Relaxed structures from a DFT study of SiHMe3 adsorbed on Si0.5Ge0.5(100), with OH on each dimer's Si and H on its Ge, on alternate sides of the row

They can include metastable forms and reference structures, such as a clean host or a free molecule. Learned potentials proposed many of the starting structures, and made any amorphous part.

A slab (C3Ge28H34O4Si29), relaxed in r2SCAN+rVV10 with the first 32 atoms held:
98
Lattice="11.0667 0 0 0 11.0667 0 0 0 32" pbc="T T F"
H 3.598 0.842 5.015
H 9.121 0.841 5.006
H 4.704 1.916 5.021
H 10.257 1.954 5.036
H 0.807 3.582 5.037
H 6.372 3.599 5.017
H 1.93 4.685 5.029
H 7.483 4.721 5.046
H 9.133 6.326 5.044
H 3.584 6.371 5
H 4.724 7.489 5.036
H 10.237 7.505 5.044
H 0.831 9.102 5.049
H 6.342 9.119 5.042
H 1.928 10.234 5.017
H 7.467 10.225 5.018
Ge 2.767 0 5.959
Ge 8.3 0 5.959
Si 0 2.767 5.959
Ge 5.533 2.767 5.959
Ge 2.767 5.533 5.959
Si 8.3 5.533 5.959
Si 0 8.3 5.959
Si 5.533 8.3 5.959
Si 1.383 1.383 7.343
Ge 6.917 1.383 7.343
Si 4.15 4.15 7.343
Ge 9.683 4.15 7.343
Si 1.383 6.917 7.343
Si 6.917 6.917 7.343
Ge 4.15 9.683 7.343
Ge 9.683 9.683 7.343
Si 2.723 2.809 8.675
Si 0.049 5.517 8.701
Ge 5.538 5.529 8.723
Ge 2.754 8.274 8.739
Si 8.257 8.306 8.689
Si 5.546 11.053 8.714
Ge 0 0.042 8.762
Ge 8.331 2.737 8.786
Ge 4.117 1.391 9.991
Ge 9.665 6.904 9.988
Si 1.362 4.131 10.13
Si 6.937 4.157 10.068
Si 1.398 9.693 10.057
Si 9.713 1.395 10.225
Ge 4.164 6.916 10.216
Ge 6.905 9.675 10.165
Ge 5.532 2.779 11.385
Si 8.296 5.533 11.359
Ge 11.05 8.327 11.376
Si 2.775 11.046 11.354
Ge 8.334 -0.001 11.638
Si 0.028 2.768 11.568
Ge 2.723 5.496 11.609
Si 5.538 8.309 11.625
Si 1.442 1.28 12.789
Si 6.991 6.845 12.814
Si 4.087 9.761 12.841
Ge 9.648 4.237 12.871
Ge 1.292 6.984 12.935
Si 9.762 9.612 12.922
Ge 6.829 1.436 12.952
Ge 4.207 4.091 12.962
Si 4.993 0.438 14.125
Ge 3.242 2.16 14.109
Si 6.053 5.105 14.105
Ge 8.787 7.774 14.118
Ge 2.26 8.885 14.124
Si 0.489 10.604 14.077
Ge 7.769 3.339 14.162
Si 10.533 6.058 14.165
H 2.766 2.463 15.541
H 8.343 8.132 15.548
H 8.158 3.007 15.614
O 5.621 5.611 15.633
H 2.658 8.539 15.57
O 0.009 11.059 15.598
O 10.838 5.703 15.749
O 5.329 10.968 15.657
H 0.67 5.463 16.002
H 6.094 6.384 15.955
H 0.634 0.513 16.11
H 5.626 0.567 16.286
H 3.092 5.213 16.359
H 5.338 3.138 16.733
H 1.879 4.092 17.03
C 2.612 4.864 17.278
H 4.231 1.937 17.438
C 4.88 2.787 17.662
H 2.089 5.703 17.745
H 5.675 2.448 18.332
H 5.621 5.934 18.263
Si 3.896 4.171 18.461
C 5.03 5.519 19.08
H 4.464 6.332 19.538
H 3.166 3.597 19.629
H 5.724 5.133 19.83

A slab (C3Ge28H34O4Si29), relaxed in r2SCAN+rVV10 with the first 32 atoms held:
98
Lattice="11.0667 0 0 0 11.0667 0 0 0 32" pbc="T T F"
H 3.598 0.842 5.015
H 9.121 0.841 5.006
H 4.704 1.916 5.021
H 10.257 1.954 5.036
H 0.807 3.582 5.037
H 6.372 3.599 5.017
H 1.93 4.685 5.029
H 7.483 4.721 5.046
H 9.133 6.326 5.044
H 3.584 6.371 5
H 4.724 7.489 5.036
H 10.237 7.505 5.044
H 0.831 9.102 5.049
H 6.342 9.119 5.042
H 1.928 10.234 5.017
H 7.467 10.225 5.018
Ge 2.767 0 5.959
Ge 8.3 0 5.959
Si 0 2.767 5.959
Ge 5.533 2.767 5.959
Ge 2.767 5.533 5.959
Si 8.3 5.533 5.959
Si 0 8.3 5.959
Si 5.533 8.3 5.959
Si 1.383 1.383 7.343
Ge 6.917 1.383 7.343
Si 4.15 4.15 7.343
Ge 9.683 4.15 7.343
Si 1.383 6.917 7.343
Si 6.917 6.917 7.343
Ge 4.15 9.683 7.343
Ge 9.683 9.683 7.343
Si 2.723 2.809 8.675
Si 0.046 5.518 8.704
Ge 5.535 5.531 8.72
Ge 2.755 8.275 8.742
Si 8.257 8.305 8.69
Si 5.547 11.05 8.714
Ge 0.003 0.039 8.761
Ge 8.335 2.737 8.785
Ge 4.116 1.387 9.989
Ge 9.664 6.907 9.994
Si 1.367 4.136 10.131
Si 6.936 4.159 10.058
Si 1.397 9.692 10.063
Si 9.72 1.394 10.221
Ge 4.163 6.914 10.218
Ge 6.904 9.67 10.167
Ge 5.536 2.778 11.371
Si 8.279 5.54 11.358
Ge 11.057 8.321 11.387
Si 2.773 11.049 11.358
Si 0.037 2.767 11.563
Ge 2.722 5.5 11.618
Si 5.535 8.303 11.632
Ge 8.345 11.059 11.628
Si 1.453 1.292 12.804
Ge 9.641 4.232 12.843
Si 6.983 6.842 12.837
Si 4.077 9.754 12.841
Ge 6.84 1.431 12.928
Ge 4.218 4.086 12.949
Si 9.773 9.619 12.923
Ge 1.29 6.981 12.961
Si 5.014 0.425 14.102
Ge 3.277 2.158 14.112
Ge 7.774 3.331 14.147
Si 6.047 5.088 14.122
Ge 8.789 7.788 14.118
Ge 2.252 8.893 14.143
Si 0.489 10.625 14.089
Si 10.504 6.046 14.153
O 0.028 0.05 15.606
H 2.864 2.472 15.56
H 8.185 2.987 15.595
H 8.356 8.139 15.553
H 2.663 8.554 15.584
O 5.38 10.956 15.631
O 5.573 5.518 15.653
O 10.765 5.629 15.733
H 0.463 0.84 15.944
H 11.054 4.718 15.88
H 5.974 0.441 16.146
H 6.106 6.182 16.1
H 0.48 3.037 16.391
H 3.154 4.283 17.154
H 1.891 5.474 17.469
H 2.497 1.19 17.676
Si 1.004 3.189 17.803
C 2.309 4.521 17.802
H 0.913 0.754 18.329
C 1.685 1.528 18.324
H 10.193 4.632 18.519
H 9.824 2.931 18.826
H 2.695 4.663 18.815
C 10.615 3.683 18.86
H 2.084 1.6 19.339
H 10.917 3.806 19.902

A slab (C3Ge28H34O4Si29), relaxed in r2SCAN+rVV10 with the first 32 atoms held:
98
Lattice="11.0667 0 0 0 11.0667 0 0 0 32" pbc="T T F"
H 3.598 0.842 5.015
H 9.121 0.841 5.006
H 4.704 1.916 5.021
H 10.257 1.954 5.036
H 0.807 3.582 5.037
H 6.372 3.599 5.017
H 1.93 4.685 5.029
H 7.483 4.721 5.046
H 9.133 6.326 5.044
H 3.584 6.371 5
H 4.724 7.489 5.036
H 10.237 7.505 5.044
H 0.831 9.102 5.049
H 6.342 9.119 5.042
H 1.928 10.234 5.017
H 7.467 10.225 5.018
Ge 2.767 0 5.959
Ge 8.3 0 5.959
Si 0 2.767 5.959
Ge 5.533 2.767 5.959
Ge 2.767 5.533 5.959
Si 8.3 5.533 5.959
Si 0 8.3 5.959
Si 5.533 8.3 5.959
Si 1.383 1.383 7.343
Ge 6.917 1.383 7.343
Si 4.15 4.15 7.343
Ge 9.683 4.15 7.343
Si 1.383 6.917 7.343
Si 6.917 6.917 7.343
Ge 4.15 9.683 7.343
Ge 9.683 9.683 7.343
Si 2.722 2.809 8.672
Si 0.048 5.516 8.702
Ge 5.54 5.53 8.723
Ge 2.757 8.276 8.744
Si 8.256 8.303 8.688
Si 5.546 11.045 8.713
Ge 0.001 0.043 8.761
Ge 8.333 2.741 8.788
Ge 4.111 1.381 9.98
Ge 9.661 6.901 9.988
Si 1.368 4.135 10.13
Si 6.942 4.166 10.071
Si 1.399 9.699 10.06
Si 9.718 1.398 10.224
Ge 4.17 6.917 10.22
Ge 6.896 9.659 10.165
Ge 5.527 2.773 11.357
Si 8.282 5.555 11.378
Ge 11.051 8.322 11.366
Si 2.768 11.059 11.364
Si 0.034 2.776 11.569
Ge 2.732 5.497 11.611
Ge 8.336 11.052 11.614
Si 5.539 8.298 11.652
Si 1.449 1.307 12.814
Si 4.074 9.758 12.843
Ge 6.833 1.428 12.91
Ge 4.225 4.078 12.943
Ge 9.656 4.248 12.863
Si 6.986 6.844 12.875
Ge 1.294 6.986 12.931
Si 9.762 9.61 12.903
Si 4.997 0.448 14.086
Ge 3.257 2.181 14.14
Ge 7.79 3.308 14.134
Si 6.08 5.05 14.104
Ge 8.795 7.79 14.138
Ge 2.227 8.908 14.108
Si 0.477 10.628 14.057
Si 10.536 6.071 14.165
H 5.759 5.376 15.516
O 0.119 0.113 15.584
H 2.848 2.519 15.585
H 8.172 2.953 15.584
H 8.399 8.169 15.573
H 2.563 8.611 15.572
O 5.392 10.946 15.615
O 10.863 5.732 15.754
H 3.381 6.051 15.794
O 5.338 8.123 15.821
H 5.434 9.088 15.797
H 0.62 5.273 15.944
H 5.879 0.481 16.185
H 10.767 10.55 16.177
C 3.421 6.251 16.868
H 2.441 6.625 17.174
Si 4.77 7.508 17.25
H 3.597 5.301 17.379
H 6.636 5.895 17.599
H 3.297 9.445 17.777
C 6.17 6.694 18.179
C 4.087 8.899 18.297
H 6.95 7.423 18.415
H 4.87 9.615 18.56
H 5.821 6.264 19.121
H 3.67 8.514 19.232

A slab (C3Ge28H34O4Si29), relaxed in r2SCAN+rVV10 with the first 32 atoms held:
98
Lattice="11.0667 0 0 0 11.0667 0 0 0 32" pbc="T T F"
H 3.598 0.842 5.015
H 9.121 0.841 5.006
H 4.704 1.916 5.021
H 10.257 1.954 5.036
H 0.807 3.582 5.037
H 6.372 3.599 5.017
H 1.93 4.685 5.029
H 7.483 4.721 5.046
H 9.133 6.326 5.044
H 3.584 6.371 5
H 4.724 7.489 5.036
H 10.237 7.505 5.044
H 0.831 9.102 5.049
H 6.342 9.119 5.042
H 1.928 10.234 5.017
H 7.467 10.225 5.018
Ge 2.767 0 5.959
Ge 8.3 0 5.959
Si 0 2.767 5.959
Ge 5.533 2.767 5.959
Ge 2.767 5.533 5.959
Si 8.3 5.533 5.959
Si 0 8.3 5.959
Si 5.533 8.3 5.959
Si 1.383 1.383 7.343
Ge 6.917 1.383 7.343
Si 4.15 4.15 7.343
Ge 9.683 4.15 7.343
Si 1.383 6.917 7.343
Si 6.917 6.917 7.343
Ge 4.15 9.683 7.343
Ge 9.683 9.683 7.343
Si 2.721 2.811 8.672
Si 0.046 5.519 8.702
Ge 5.54 5.529 8.722
Ge 2.756 8.275 8.744
Si 8.256 8.304 8.688
Si 5.547 11.045 8.712
Ge 0.001 0.042 8.76
Ge 8.332 2.741 8.789
Ge 4.112 1.383 9.976
Ge 9.659 6.902 9.991
Si 1.366 4.138 10.129
Si 6.94 4.165 10.072
Si 1.396 9.697 10.059
Si 9.717 1.396 10.224
Ge 4.172 6.916 10.221
Ge 6.896 9.66 10.167
Ge 5.524 2.772 11.36
Si 8.277 5.555 11.378
Ge 11.044 8.329 11.37
Si 2.77 11.057 11.356
Si 0.033 2.778 11.564
Ge 2.731 5.499 11.612
Ge 8.336 11.051 11.618
Si 5.541 8.294 11.652
Si 1.446 1.302 12.799
Si 4.073 9.757 12.835
Ge 6.833 1.429 12.911
Ge 4.221 4.078 12.946
Ge 9.649 4.246 12.857
Si 6.989 6.844 12.881
Ge 1.292 6.992 12.927
Si 9.749 9.603 12.916
Si 5.001 0.438 14.084
Ge 3.257 2.169 14.131
Ge 7.786 3.31 14.139
Si 6.075 5.053 14.109
Ge 2.221 8.923 14.101
Si 0.459 10.631 14.052
Si 10.555 6.043 14.162
Ge 8.804 7.772 14.155
H 5.744 5.382 15.519
O 11.055 0.013 15.581
H 2.835 2.494 15.581
H 8.174 2.952 15.586
H 8.392 8.154 15.582
H 2.563 8.64 15.566
O 5.398 10.932 15.612
O 10.949 5.561 15.696
H 3.31 6.017 15.844
H 5.393 9.064 15.828
O 5.29 8.101 15.872
H 0.562 0.633 16.039
H 0.777 5.755 15.996
H 6.01 0.405 16.122
C 3.276 6.313 16.896
H 2.313 6.796 17.089
Si 4.676 7.512 17.292
H 3.33 5.408 17.505
H 6.435 5.791 17.678
H 3.265 9.496 17.792
C 6.018 6.628 18.24
C 4.026 8.925 18.328
H 6.84 7.311 18.469
H 4.828 9.614 18.605
H 5.635 6.238 19.187
H 3.576 8.556 19.254

A slab (C3Ge28H34O4Si29), relaxed in r2SCAN+rVV10 with the first 32 atoms held:
98
Lattice="11.0667 0 0 0 11.0667 0 0 0 32" pbc="T T F"
H 3.598 0.842 5.015
H 9.121 0.841 5.006
H 4.704 1.916 5.021
H 10.257 1.954 5.036
H 0.807 3.582 5.037
H 6.372 3.599 5.017
H 1.93 4.685 5.029
H 7.483 4.721 5.046
H 9.133 6.326 5.044
H 3.584 6.371 5
H 4.724 7.489 5.036
H 10.237 7.505 5.044
H 0.831 9.102 5.049
H 6.342 9.119 5.042
H 1.928 10.234 5.017
H 7.467 10.225 5.018
Ge 2.767 0 5.959
Ge 8.3 0 5.959
Si 0 2.767 5.959
Ge 5.533 2.767 5.959
Ge 2.767 5.533 5.959
Si 8.3 5.533 5.959
Si 0 8.3 5.959
Si 5.533 8.3 5.959
Si 1.383 1.383 7.343
Ge 6.917 1.383 7.343
Si 4.15 4.15 7.343
Ge 9.683 4.15 7.343
Si 1.383 6.917 7.343
Si 6.917 6.917 7.343
Ge 4.15 9.683 7.343
Ge 9.683 9.683 7.343
Si 2.721 2.81 8.672
Si 0.046 5.519 8.703
Ge 5.539 5.529 8.721
Ge 2.757 8.275 8.744
Si 8.257 8.303 8.689
Si 5.548 11.045 8.713
Ge 0.002 0.041 8.76
Ge 8.332 2.741 8.788
Ge 4.112 1.382 9.978
Ge 9.661 6.903 9.992
Si 1.368 4.138 10.129
Si 6.939 4.165 10.069
Si 1.397 9.695 10.061
Si 9.718 1.396 10.223
Ge 4.171 6.916 10.22
Ge 6.898 9.66 10.168
Ge 5.524 2.774 11.358
Si 8.275 5.556 11.375
Ge 11.048 8.326 11.375
Si 2.77 11.056 11.357
Si 0.035 2.775 11.564
Ge 2.731 5.5 11.613
Ge 8.339 11.052 11.619
Si 5.542 8.295 11.651
Si 1.447 1.3 12.802
Ge 9.643 4.24 12.849
Si 4.075 9.756 12.836
Ge 6.833 1.43 12.909
Ge 4.221 4.08 12.944
Si 6.99 6.846 12.88
Ge 1.295 6.989 12.935
Si 9.755 9.605 12.918
Si 5 0.443 14.08
Ge 3.257 2.172 14.129
Ge 7.783 3.312 14.139
Si 6.073 5.057 14.108
Ge 8.808 7.774 14.149
Ge 2.23 8.916 14.113
Si 0.466 10.627 14.059
Si 10.547 6.03 14.151
H 5.745 5.387 15.518
O 11.06 0.012 15.587
H 2.839 2.493 15.58
H 8.176 2.954 15.585
H 8.398 8.151 15.579
H 2.588 8.627 15.575
O 5.397 10.944 15.61
O 10.927 5.47 15.664
H 5.423 9.088 15.811
O 5.348 8.125 15.901
H 0.55 0.658 16.031
H 5.99 0.429 16.13
H 0.513 5.966 16.166
H 3.592 5.751 16.441
H 2.567 6.991 17.175
C 3.495 6.426 17.295
Si 4.951 7.599 17.419
H 6.737 5.873 17.581
H 3.666 9.637 18.021
H 3.402 5.816 18.197
C 6.416 6.728 18.18
H 7.267 7.409 18.258
C 4.479 9.066 18.477
H 5.326 9.744 18.614
H 6.185 6.364 19.185
H 4.15 8.749 19.47
